We ran r2SCAN+rVV10 shifted to the HSE06 gap on C9H14O4S [#2] and found that its refractive index at long wavelengths is 1.61, its electronic permittivity is 2.60, its refractive index at 589 nm is 1.63, its birefringence at long wavelengths is 0.092, its birefringence at 589 nm is 0.098 and its Abbe number is 64.
When ZrTa2Co9 [#166] is calculated with DFT-r2SCAN, the states at the Fermi level per eV per atom of its element (Zr 4d) is 0.74, the states at the Fermi level per eV per atom of its element (Ta 5d) is 1.03 and the states at the Fermi level per eV per atom of its element (Co 3d) is 1.10.
We ran DFT-r2SCAN on SrCa6Sn3N2 [#65] and found that its states at the Fermi level per eV per atom of its element (Sr 4d) is 0.042, its states at the Fermi level per eV per atom of its element (Ca 3d) is 0.069, its states at the Fermi level per eV per atom of its element (Sn 5s) is 0.036, its states at the Fermi level per eV per atom of its element (Sn 5p) is 0.24 and its states at the Fermi level per eV per atom of its element (N 2p) is 0.030.
We ran DFT-r2SCAN on Ti6SiSb2 [#189] and found that its volume is 17.8 Å³/atom.
We ran r2SCAN+rVV10 on Yb(O2)F2 [#12] and found that its nearest neighbours (O–O) is 1.30 Å and its nearest neighbours (Yb–F) is 2.26 Å.
When FeRhCu2 [#119] is calculated with DFT-r2SCAN (remark: metallic, and in good metals electrons carry most of the heat), the bulk over shear modulus is 2.71, the longitudinal sound speed is 5.41 km/s, the transverse sound speed is 2.69 km/s, the mean sound speed is 3.02 km/s, the Debye temperature is 389 K and the minimum lattice thermal conductivity is 1.1 W/(m K).
When Li2AgIBr2 [#36] is calculated with r2SCAN+rVV10 shifted to the HSE06 gap, the refractive index at long wavelengths is 1.84, the electronic permittivity is 3.39, the refractive index at 589 nm is 1.89, the birefringence at long wavelengths is 0.024, the birefringence at 589 nm is 0.030 and the Abbe number is 27.
When K3Li2Ba3Al4O2(BO3)6F [#190] is calculated with r2SCAN + SOC, the valence spin splitting is 0.00 meV and the conduction spin splitting is 0.00 meV.
When La3ScP5 [#193] is calculated with DFT-r2SCAN, the reflectance (450 nm) is 39 %, the reflectance (550 nm) is 41 %, the reflectance (633 nm) is 37 % and the reflectance (650 nm) is 37 %.
When C17H16ClN3O2 [P-1] is calculated with r2SCAN+rVV10, the computed band gap is 2.19 eV.
When Pd3Sn [#59] is calculated with DFT-r2SCAN, the mean Bader basin volume (Pd) is 16.1 Å³ and the mean Bader basin volume (Sn) is 15.7 Å³.
When K2MnBr4Cl2 [C2/m] is calculated with r2SCAN+U+rVV10, the field gradient Vzz (Cl) is 18.5 ×10²¹ V/m², the field gradient's asymmetry (Cl) is 0.03, the quadrupole coupling size (Cl) is 36.5 MHz and the highest NQR line (Cl) is 18.3 MHz.
When CdZn2F6 [#12] is calculated with DFT-r2SCAN, the electrons per atom (filled shells, Cd 4d) is 10, the band centre from the valence band top (filled shells, Cd 4d) is -5.38 eV, the electrons per atom (filled shells, Zn 3d) is 10, the band centre from the valence band top (filled shells, Zn 3d) is -2.90 eV, the electrons per atom (filled shells, F 2p) is 5.8 and the band centre from the valence band top (filled shells, F 2p) is -2.67 eV.
We ran DFT-r2SCAN on BaRh6Ga12 [#166] and found that its states at the Fermi level per eV per atom of its element (Ba 5d) is 0.23, its states at the Fermi level per eV per atom of its element (Rh 4d) is 0.24, its states at the Fermi level per eV per atom of its element (Ga 4s) is 0.035 and its states at the Fermi level per eV per atom of its element (Ga 4p) is 0.21.
When TiTe5 [#63] is calculated with r2SCAN+rVV10, the shear modulus is 12.3 GPa, the Young's modulus is 31.9 GPa, the Poisson ratio is 0.29, the density is 5.94 g/cm³, the hydrostatic bulk modulus is 22.2 GPa and the universal anisotropy index is 14.
When Cu8O8(NO3) [Fmm2] is calculated with DFT-r2SCAN, the log moment slope with log volume is 0.26 and the hydrostatic bulk modulus is 138 GPa.
When Mg3Rh3Sb [#166] is calculated with DFT-r2SCAN (remark: metallic, and in good metals electrons carry most of the heat), the bulk over shear modulus is 2.14, the longitudinal sound speed is 5.26 km/s, the transverse sound speed is 2.82 km/s, the mean sound speed is 3.15 km/s, the Debye temperature is 365 K and the minimum lattice thermal conductivity is 0.92 W/(m K).
We ran DFT-r2SCAN on RbNp(PO4)2 [#147] and found that its site moments (Np) is 1.85 μB.
When LiNp2VO8 [#65] is calculated with DFT-r2SCAN, the site moments (Np) is 1.35 μB and the site moments (V) is 0.86 μB.
When FePd4PtP [#123] is calculated with DFT-r2SCAN, the electrons per atom (filled shells, P 3p) is 3.5 and the band centre from the Fermi level (filled shells, P 3p) is -5.46 eV.
When BaSrCuGe2Si [#69] is calculated with DFT-r2SCAN, the plasma frequency is 1.62 eV, the rms Fermi velocity is 3.98 ×10⁵ m/s, the resistivity times mean free path is 77.1 ×10⁻¹⁶ Ω m², the lowest plasma frequency is 1.24 eV, the highest plasma frequency is 1.92 eV and the resistivity times mean free path along best axis is 55.0 ×10⁻¹⁶ Ω m².
We ran r2SCAN+U on spinel nickel germanate and found that its Curie Weiss temperature is 7.2 K. Measurements on Ni2GeO4 (Fd-3m) find a Curie-Weiss temperature of -15 K (spinel).
We ran DFT-r2SCAN on BaPa2O6 [#164] and found that its electrons per atom (filled shells, Ba 5p) is 5.9, its band centre from the valence band top (filled shells, Ba 5p) is -9.69 eV, its electrons per atom (filled shells, Pa 6d) is 1.5, its band centre from the valence band top (filled shells, Pa 6d) is -2.89 eV, its electrons per atom (filled shells, Pa 5f) is 1.5 and its band centre from the valence band top (filled shells, Pa 5f) is -1.39 eV.
When Ca3IrIn3Ge2 [P-62m] is calculated with DFT-r2SCAN, the states at the Fermi level is 0.66 per eV per atom.
We ran DFT-HSE06 on Sr2FeO4 [#14] and found that its computed least direct gap is 2.45 eV.
We ran DFT-r2SCAN on ThCu2In [#194] and found that its colour CIELAB (L*) is 80, its colour CIELAB (a*) is 6, its colour CIELAB (b*) is 5 and its colour CIELAB (C*) is 7.
When Zr2TiS6 [#12] is calculated with r2SCAN+rVV10, the mean Bader basin volume (Zr) is 12.2 Å³, the mean Bader basin volume (Ti) is 8.9 Å³ and the mean Bader basin volume (S) is 27.0 Å³.
We ran DFT-r2SCAN on YBiO4 [#13] and found that its electron density of states mass is 0.42 m_e, its effective density of conduction states at 300 K is 6.8e+18 per cm³, its distance to the next conduction band is 1.58 eV, its hole mass is 3.2 m_e, its hole density of states mass is 3.6 m_e and its effective density of valence states at 300 K is 1.7e+20 per cm³.
We ran DFT-r2SCAN on Pb2Ir2O7 [#227] and found that its r2SCAN gap without the coupling is 0.22 eV.
When KPbVO4 [Pnma] is calculated with r2SCAN shifted to the HSE06 gap, the refractive index at 589 nm (along a) is 2.10, the refractive index at 589 nm (along b) is 2.11 and the refractive index at 589 nm (along c) is 2.10.
We ran DFT-HSE06 on AlV2F9 [#164] and found that its computed band gap is 3.48 eV.
When C6H4Cl2N2NiO [#13] is calculated with r2SCAN+rVV10 shifted to the HSE06 gap, the computed onset above band gap is 0.40 eV, the onset of direct absorption at 10 per μm is 3.58 eV, the direct absorption at 589 nm is 0.00 per μm and the efficiency of an ideal solar cell 0.5 μm thick by direct absorption is 5.3 %.